Calculated properties

single hydrogen atom at an oxygen vacancy site in amorphous In-Ga-Mg oxide, cation ratio In:Ga:Mg = 1:1:1, q = +1, H–In = 1.80 Å, H–Mg = 2.36 Å, nearest O at 2.68 Å from H by r2SCAN meta-GGA (remark: a learned potential made the glass; this method's wavenumbers just missed their lab check) → highest harmonic wavenumber of H 1520 cm-1, Bader charge of H -0.49 e
aqueous-phase hydrolysis of the Ge-Si linkage by water in the GeH2(SiH3)-SiH3 cluster representing SiGe, neat H₂O, 6 added explicit H₂O, direct route other than the lowest-lying one located, no intermediate adduct by LC-ωPBE-D3(BJ)/SMD//B3LYP-D4 (remark: this method missed its lab check; rough, as a constrained structure stands in for a saddle; ωB97M-V's barriers for Ge and SiGe are far above those from measured etch rates) → Gibbs energy barrier at 25 °C (largest rise from the reactants or any minimum reached first) 201.6 kJ/mol
H-covered Ge(001)-2×1, neutral Bi atom on Ge's site, periodic surface cell, 1.28 nm² by r2SCAN+rVV10 (remark: this method missed its lab check; a structure isn't fully relaxed) → segregation energy from the ninth atomic layer to the second atomic layer (negative if favourable) -0.28 eV
reaction Ir(CH2CHCH2)(CO)3(g) + 7/4 O2(g) → Ir(s) + CH2CCH2(g) + 3 CO2(g) + 1/2 H2O(g) by ωB97M-V with measured sublimation enthalpies (remark: this method missed its lab check) → reaction enthalpy at 298 K -7.63 eV
tantalum(III) nitride in P-6m2, vacancy-mediated bismuth diffusion, Ta-site species + V_Ta pair, chemical-potential range cut off by elemental precipitation or spontaneous vacancies, stability against other compounds not imposed by r2SCAN meta-GGA (remark: this method missed its lab check; a structure wasn't relaxed in its final electronic state; diffusion in real samples may be far faster) → activation energy of diffusion with equilibrium vacancies (Ta-rich) 6.70 eV, activation energy of diffusion with equilibrium vacancies (N-rich) 4.04 eV
ZrO2 in the tetragonal P42/nmc structure with Sc replacing 12.5% of the cations, charge-balanced by vacancies on 3.12% of the O sites, in-plane cell vectors of the polar phase's (111) plane scaled by +2% biaxial strain, own orientation of lowest energy, one special quasi-random Zr28Sc4O62 cell by r2SCAN+rVV10 (remark: the tetragonal cell is distorted, and is tetragonal only on average) → mean Born effective charge of Sc 3.92 e, mean Born effective charge of Zr 5.34 e, mean Born effective charge of O -2.66 e
Br-doped In2O3 (Ia-3, 9.5×10²⁰ cm⁻³, 2.08% of O sites substituted), periodic dopants in charge state q = 0, undoped lattice parameters from r2SCAN, w/o SOC by TASK on r2SCAN geometries (remark: not checked against measurements) → shift of the valence band edge on doping (aligned at the host's cores) -0.030 eV, spectral weight kept by the valence band edge 96 %, share of the valence band edge on Br 1.3 %, shift of the conduction band edge on doping (aligned at the host's cores) -0.063 eV, spectral weight kept by the conduction band edge 98 %, share of the conduction band edge on Br 0.9 %
wurtzite aluminium nitride, germanium–germanium defect pair (GeAl–GeAl), charge +1, spin 1/2, about Cs symmetry, nucleus: Ge with 4 N at 1.94 to 2.20 Å, part of the defect and with the most spin by r2SCAN on HSE06 geometries (remark: this charge is never the stable one; the isotropic part lacks core polarization) → isotropic ⁷³Ge hyperfine coupling a -764 MHz, axial ⁷³Ge hyperfine coupling b (A∥ = a + 2b) -6.51 MHz
the aqueous cleavage of the Si-O bond of Si(C(CH3)3)(CH3)2-OSiH3 (a cluster model of a silylated oxide or low-k film) by water, 3 further explicit waters, in pure water, direct path with no adduct by LC-ωPBE-D3(BJ)/SMD//B3LYP-D4 (remark: this method missed its lab check) → Gibbs energy barrier at 25 °C (largest rise from the reactants or any minimum reached first) 164.1 kJ/mol, log10 of the Eyring rate per bond in s⁻¹ (25 °C, in pure water) -16.0
amorphous oxide of In and Zn in the atomic ratio 1:5, In atom (with a share of the trapped electrons; neighbours O at 2.08, 2.16 and 2.24 Å; nearest metal Zn at 2.68 Å; 1.25 Å from the defect) at an O vacancy (charge 0; the missing O was bonded to 2 In and 2 Zn; nearest metals In at 1.2 Å, Zn at 2.0 Å, In at 2.5 Å, Zn at 2.7 Å and Zn at 3.6 Å) by LAK on r2SCAN geometries (remark: such values missed their lab check, which had only other elements; a learned potential made the glass) → quadrupole coupling C_Q of ¹¹⁵In 271 MHz, field-gradient asymmetry η 0.77
single Nb atom on Te-deficient freestanding monolayer 1H-MoTe2, one Te atom removed from the top surface by RPBE on r2SCAN+rVV10 geometries (remark: not checked against measurements; the top is a crossing of two electronic states; from below, a trap on the path costs more to leave; assumes that the spin changes freely; leaving the opening costs more) → barrier to pass through the sheet from where it lands (from above) 3.86 eV, barrier to pass through the sheet from where it lands (from below) 0.24 eV
clean Cu2O(111) surface, reacted SiHCl3 (split into Cl2HSi (on Cu and O) and Cl (on Cu)), surface coverage 0.81 nm⁻² by r2SCAN on r2SCAN+rVV10 geometries (remark: another termination may be more stable; the surface is metastable, as it has a lower form; includes a rearrangement of the slab; other products may be lower) → shift of the vacuum level by the adsorbate (relative to the adsorbate-free surface) -0.05 eV
zinc-blende gallium monoarsenide, oxygen–silicon defect pair (OAs–SiGa), charge +1, spin 1/2, about C1 symmetry, nucleus: Ga with 3 As at 2.45 to 2.48 Å, with the most spin by r2SCAN on HSE06 geometries (remark: this charge is never the stable one) → net spin on the atom (in its Voronoi cell) 0.389 electrons
ligand-exchange pathway from GeH2(CH2CH3)2 + Zn(C2H5)2 to GeH(CH2CH3)3 + ZnH(C2H5) in the gas phase by PW6B95-D3(BJ)//ωB97X-D3(BJ) (remark: not checked against measurements) → activation enthalpy at 298 K (from separated reactants, singlet path) 123.5 kJ/mol
gaseous Ga(OEt)2, name: diethoxogallium by G0W0@ωB97X-D3(BJ)//ωB97X-D3(BJ) (remark: not checked against measurements) → binding energy of occupied level 19 (counted from the highest, with levels of like energy grouped) 23.9 eV, binding energy of occupied level 20 (counted from the highest, with levels of like energy grouped) 26.2 eV, binding energy of occupied level 21 (counted from the highest, with levels of like energy grouped) 26.3 eV, binding energy of occupied level 22 (counted from the highest, with levels of like energy grouped) 30.2 eV
hydroxylated monoclinic HfO2(-111), with 2.3 terminal OH and 2.3 bridging OH per nm², F atom (bonded to S; 2.6 Å above the adsorbate-free surface's top heavy atom) of intact adsorbed SF4, coverage 0.76 per nm² by HSE06 ΔSCF on r2SCAN+rVV10 geometries (remark: not checked against measurements; partly dissociated, with a bond stretched by over 18%; at best metastable, as a reacted form is lower) → core-level F 1s binding-energy shift (relative to F bonded to S in gaseous SF4, 1.56 Å from its heavy neighbour) -2.63 eV
3C-SiC (F-43m) with V on 3.12% of the Si sites (1.5×10²¹ cm⁻³), periodic array of neutral dopants, at the undoped r2SCAN lattice, site symmetry -42m, no spin-orbit coupling by HSE06 on r2SCAN geometries (remark: not checked against measurements; another form is close in energy, and other methods may prefer it) → share of the conduction band edge on V 8.1 %, spin splitting of the conduction band edge (minority minus majority) 0.023 eV
a bilayer of GaSe-type GaInSe2 (Se-Ga-In-Se from the bottom) on GaSe-type GaInSe2 (Se-In-Ga-Se from the bottom) sliding from AbbA BaaB to AbbA CbbC stacking, sites lettered from the bottom, anions in capitals by optB86b-vdW (remark: not checked against measurements; sensitive to the choice of valence shells) → interlayer binding energy (in AbbA CbbC stacking) 18.97 meV/Å², sliding barrier (out of AbbA CbbC stacking) 23.07 meV per unit cell, sliding barrier per area (out of AbbA CbbC stacking) 1.758 meV/Å², sliding barrier (out of AbbA BaaB stacking) 13.88 meV per unit cell, peak interlayer shear stress (out of AbbA CbbC stacking) 390 MPa
amorphous oxide of In and Zn in the atomic ratio 1:2, O atom (bonded to 1 In and 3 Zn; 3.71 Å from the defect) at an O vacancy (charge +2; the missing O was bonded to 4 Zn; nearest metals Zn at 2.0 Å, Zn at 2.4 Å, Zn at 2.8 Å, Zn at 2.8 Å and Zn at 3.1 Å) by r2SCAN meta-GGA (remark: such values missed their lab check; a learned potential made the glass; includes a lasting rearrangement of the glass; the sign means little, as η is near 1) → quadrupole coupling C_Q of ¹⁷O -2.58 MHz, field-gradient asymmetry η 0.95
cubic zinc monosulfide, aluminum–vacancy defect pair (AlZn–VS), lowest-energy configuration for each charge state by DD-r2SCAN (remark: the pair may not be bound; not checked against measurements) → transition level above valence band (+1/-1) 2.78 eV, pressure coefficient of the transition level's height above the valence band (+1/-1) -35 meV/GPa, pressure coefficient of the transition level's depth below the conduction band (+1/-1) 97 meV/GPa
CH3 on CH3-precovered (6.6 nm⁻²) Al/Co-terminated CoAl(110), cell cross-section 0.91 nm^2 by rev-vdW-DF2 → net Bader charge on the adsorbate -0.40 e, work function change on adsorption -0.10 eV, highest harmonic wavenumber of the adsorbate 2973 cm-1
Si(111), with one OH on each top Si atom, etch step (*Si)3Si(OH) + HF(g) + H2O(g) → (*Si)2SiF(OH) + *SiH + H2O(g) (HF breaking the Si-Si back bond, with H2O as the proton's relay), 1.15 nm² cell by HSE06-D3(BJ)//r2SCAN+rVV10 with a CCSD(T) cluster correction (remark: r2SCAN+rVV10 missed its lab check on barriers; a higher saddle may lie on the way) → activation barrier (from the adsorbed state) 2.24 eV, transition-state energy (relative to the separated reactants) 0.78 eV, reverse barrier (from the adsorbed products) 1.98 eV
α-quartz SiO2 in P3221, P on Si's site next to interstitial H, net spin 1 μB at charge +1 and 0 μB at charge 0, in a metastable form at charge 0 by r2SCAN + one-dimensional multiphonon theory with HSE06 coupling (remark: it has rearranged away from the named sites; one charge is never the lowest (negative U); one vibration describes it poorly; depends on where the coupling is taken; such values missed their lab check badly, and real capture can be far faster) → direct multiphonon capture cross-section at 300 K (hole capture at charge 0) 6.1e-16 cm²
C in Fd-3m, Mg on C's site next to Sn on C's site, in its lowest form at each charge by HSE06 hybrid DFT → change in formation energy at a hydrostatic volume change of -1.5% (charge -1, Fermi level at the valence band top) 1063 meV, change in formation energy at a hydrostatic volume change of +1.5% (charge -1, Fermi level at the valence band top) -1041 meV, change in formation energy at -2% biaxial strain in the (001) plane in the most favourable orientation (charge -1, Fermi level at the valence band top) 2254 meV, change in formation energy at +2% biaxial strain in the (001) plane in the most favourable orientation (charge -1, Fermi level at the valence band top) -2833 meV, change in formation energy at -1% strain under uniaxial stress along [110] in the most favourable orientation (charge -1, Fermi level at the valence band top) 288 meV, change in formation energy at +1% strain under uniaxial stress along [110] in the most favourable orientation (charge -1, Fermi level at the valence band top) -1014 meV
Nb in Im-3m, V migration by the vacancy mechanism, path: the lowest for long-range travel, on Nb's site, paired with a vacancy of Nb by RPBE (remark: an unconfirmed saddle; the same calculation in PBEsol missed its lab check) → migration volume (positive if pressure raises the barrier) 2.0 Å³, slope of the migration barrier with tensile biaxial strain in the (110) plane (minimum over orientations) -65 meV/%, slope of the migration barrier with tensile biaxial strain in the (110) plane (maximum over orientations) 44 meV/%, slope of the migration barrier with tensile strain under uniaxial stress along [100] -6 meV/%
gaseous SeEtF, name: ethylfluoroselenium by binary-encounter-Bethe (BEB) theory on G0W0 levels//ωB97X-D3(BJ) (remark: not checked against measurements) → total electron-impact ionization cross section at 70 eV 11.0 Å², total electron-impact ionization cross section at 100 eV 10.7 Å², total electron-impact ionization cross section at 200 eV 8.60 Å², total electron-impact ionization cross section at 500 eV 5.09 Å², total electron-impact ionization cross section at 1000 eV 3.10 Å²
α-aluminum(III) oxide, carbon–magnesium defect pair (CO–MgAl), charge 0, spin 1/2, about C1 symmetry, nucleus: C with 1 O at 1.57 Å and 3 Al at 1.94 to 2.05 Å, part of the defect and with the most spin by DD-PBE0 on HSE06 geometries → isotropic ¹³C hyperfine coupling a 69.6 MHz, axial ¹³C hyperfine coupling b (A∥ = a + 2b) 73.5 MHz, net spin on the atom (in its Voronoi cell) 0.713 electrons
amorphous oxide of In and Ga in the atomic ratio 1:2, H atom (of a hydroxyl; nearest O at 0.998 and 1.75 Å; its O has Ga at 1.97 Å (which has 4 O), Ga at 1.98 Å (5 O), In at 2.42 Å (6 O)) at interstitial H (charge -1; as a hydroxyl; nearest metals Ga at 2.3 Å, Ga at 2.5 Å, Ga at 2.5 Å, Ga at 2.6 Å and In at 3.0 Å) by LAK on r2SCAN geometries (remark: such values missed their lab check, which had only other elements; a learned potential made the glass; metals trap two of the electrons, and in HSE06 such forms are almost never as stable as charge +1; includes a lasting rearrangement of the glass) → quadrupole coupling C_Q of ²H 0.196 MHz, field-gradient asymmetry η 0.08
*CH3N → *CH2N + *H on NiAl(100) (Al-terminated) by r2SCAN+rVV10//rev-vdW-DF2 (remark: not checked against measurements) → reaction energy (each species adsorbed separately) -0.11 eV
wurtzite-type Al0.67Sc0.33N(0001) capacitor with Ti-terminated TiN(111) electrodes at zero bias, 8 cation planes thick, ordered alloy with zigzag chains of the rarer cation, rock-salt TiN strained to fit the film, abrupt single-domain model, with Hf in place of all the outermost cations at its top interface, at the bottom electrode by PBEsol with a finer k-mesh on r2SCAN+rVV10 geometries (remark: the same calculation in r2SCAN+rVV10 missed its lab check; the electrode is strained by up to 5.6%; includes any change in the interface's bonding) → change in the electron barrier on polarization switching (pointing away from the electrode minus toward it) -1.21 eV
Ge(110), with one H on each top Ge atom, after adsorbing 1.5 O per nm², 1.36 nm² cell by r2SCAN+rVV10 (remark: this method missed its lab check on level shifts) → highest occupied level of the slab's upper half (relative to vacuum) -4.69 eV, lowest unoccupied level of the slab's upper half (relative to vacuum) -3.66 eV
gas-phase conversion of PtCl2(CO)2 to Pt(PH2)Cl(CO)2 via protonolysis by PH3 with release of HCl by ωB97X-D3(BJ) → Pt-P distance (new bond in the first product) 2.34 Å, Pt-P Mayer bond order (new bond in the first product) 0.90, Hirshfeld charge on the Pt in the first product 0.25 e, H-Cl distance (new bond in the second product) 1.28 Å, H-Cl Mayer bond order (new bond in the second product) 0.99